formula	symmetry	case	functional	remark	result
WC-type NbN	-	Y atom occupying a Nb lattice site, 1 in every 18 substituted	HISS	-	density of states within about 0.4 eV of the Fermi energy 0.206 states/eV per atom
strontium calcium mercury phosphide SrCaHgP2	Cmc21	(110)-oriented surface, 12.3 Å thick layer	DFT-r2SCAN	-	γ_surf 1.0 J m-2
La2RuIrP2O2	P-4m2	neutral antisite Ru on the Ir sublattice, vs. pure elements, 32 atoms/cell	MACE-MPA-0 (machine-learned potential)	-	formation energy E_f -0.1 eV
MgScZr2 intermetallic	P4mm	(110)-oriented surface, 8.9 Å thick layer	rev-vdW-DF2	-	electron work function 3.7 eV
Hf3Zr3NiSb2	P31m	neutral Sb vacancy, 27-atom cell	DFT-r2SCAN	-	density of states within about 0.4 eV of the Fermi energy 0.828 states/eV per atom
zinc tin sulfide ZnSnS3	R-3	-	PET-MAD-S 1.6+D3(BJ) (machine-learned potential)	-	V/N 21 Å³ per atom
RbPt2Se3	R-3m	neutral Pt vacancy (4-fold site), 24-atom cell, from the pure elements	DFT-r2SCAN	-	formation energy E_f 2.0 eV
Ti5Ge2Bi	Fmmm	As substituting for Ge, 1 in 8	r2SCAN-L	-	density of states within about 0.4 eV of the Fermi energy 0.994 states/eV per atom
Ti4Mn4Co4Sn3Ge	P-43m	-	r2SCAN+rVV10	doubtful: the gap is so narrow that the bands may be inverted	electron band mass 2.16 m_e
InPbClI2	Cmcm	sheet, 1 layer	rVV10	-	cleavage energy Ecl 0.5 J m-2
Pd3Au3Ag intermetallic	P63/m	(10-10)-oriented surface, 12.9 Å thick layer	BEEF-vdW	-	electron work function 5.2 eV
barium lanthanum zinc oxide BaLa2ZnO5	I4/mcm	Au atom occupying a Zn lattice site, 1 in every 4 substituted	DFT-r2SCAN	-	substitution energy 4.4 eV
strontium calcium magnesium oxide SrCa2Mg3O6	C2/m	-	DFT-HSE06	-	V/N 12 Å³ per atom
NiPtLi12 intermetallic	P2/m	-	DFT-PBEsol	-	average distance between Ni and its 8 nearest neighbours 2.650 angstrom; average distance between Pt and its 8 nearest neighbours 2.660 angstrom
cesium copper manganese chloride Cs2CuMnCl6	I4/mmm	neutral H at an interstitial site, 30-atom supercell	DFT-PBEsol	-	total magnetic moment per cell 13 μ_B; maximum local spin moment 4.131 μ_B
Mg5Pt3 intermetallic	P-1	neutral vacancy on the Mg sublattice (site 2 of 3), Pt-rich limit, 32-atom supercell	DFT-HSE06	doubtful: it includes the strain energy of another functional's geometry	formation energy E_f 0.9 eV
CsGeTaS5	P-1	(100) surface, 13.2 Å film	DFT-r2SCAN	-	ionization potential 5.4 eV
MgPt2Si2	C2/m	(010) surface, 6.8 Å film	DFT-r2SCAN	-	density of states within about 0.2 eV of the Fermi energy 0.430 states/eV per atom
Al2Si2O7(010)	C2/m	8.1 Å thick layer	DFT-HSE06	-	computed band gap 6.3 eV
SrLaAg10 intermetallic	Pmmm	Pd atom occupying an Ag lattice site (site 2 of 5), 1 in every 20 substituted	DFT-r2SCAN	-	substitution energy -0.5 eV
Sn3PtSSe7	P1	Te atom occupying a Se lattice site (site 7 of 7), 1 in every 14 substituted	r2SCAN+rVV10	-	substitution energy 0.7 eV
Ti2Cu3Al3 intermetallic	Pmmm	neutral antisite Ti on the Al sublattice (site 1 of 3), vs. pure elements, 32 atoms/cell	DFT-HSE06	doubtful: it includes the strain energy of another functional's geometry	formation energy E_f 1.1 eV
Ag3Cu intermetallic	P-6m2	(11-20)-oriented surface, 4.2 Å thick layer	DFT-r2SCAN	-	density of states within about 0.2 eV of the Fermi energy 0.274 states/eV per atom
Ta2Pd3 intermetallic	I4/mmm	(110)-oriented surface, 7.9 Å thick layer	DFT-r2SCAN	-	avg. NN distance rNN 2.699 angstrom; film thickness measured between the outermost atomic centers 6.048 angstrom; minimum distance between any two atoms 2.652 angstrom
V3Si	C2	-	DFT-PBEsol	-	density of states within about 0.4 eV of the Fermi energy 0.873 states/eV per atom
Y2RuAgC	P4/mmm	Zr substituting for Y, 1 in 12	DFT-r2SCAN	-	substitution energy 0.3 eV
MnAl2 intermetallic	Fddd	-	DFT (LDA)	-	density of states within about 0.2 eV of the Fermi energy 0.438 states/eV per atom; DOS spin polarization near EF -74.94 %; maximum local spin moment 1.089 μ_B
MgZr3Rh4 intermetallic	R-3m	-	DFT-PBEsol	-	V/N 17 Å³ per atom
Li2TlAsS4	I-42m	-	PET-MAD-S 1.6 (machine-learned potential)	-	C44 11.90 GPa; Hill-averaged Poisson ratio 0.305; polycrystalline longitudinal sound velocity 3.584 km s⁻¹; vt (polycrystal) 1.899 km s⁻¹; ΘD (elastic) 223.1 K
Nb2Ni9Cu intermetallic	P4/mmm	Au atom occupying a Cu lattice site, 1 in every 4 substituted	DFT-r2SCAN	-	length of lattice vector a 3.616 angstrom; lattice parameter c 10.76 angstrom; mean dopant–neighbour distance over the 12 closest atoms 2.588 angstrom; ΔV_atom/V_atom 1.174 %
zinc tungsten nitride ZnWN2	P63/mmc	(11-20)-oriented surface, 7.2 Å thick layer	DFT-r2SCAN	-	γ_surf 2.7 J m-2
NbWGe2Si2(100)	C2/m	4.1 Å thick layer	DFT-PBEsol	-	γ_surf 1.9 J m-2